DFT results

formula, space group, functional, result, measured
WSeS, "P321, No. 150", optB86b-vdW, total magnetic moment per atom 0.00 μB per atom, -
CuHgSeBr, "Pmma, No. 51", HSE06+D3, "computed smallest direct band-gap energy Eg,dir 2.00 eV; computed band-gap energy (incl. SOC) 2.00 eV; volumetric mass density 7.04 g cm⁻³; signed distance to the hull of all other phases (positive above) 12 meV/atom", "CuHgSeBr (orthorhombic): density 6.9 g/cm³ (X-ray density from lattice parameters, X-ray diffraction)"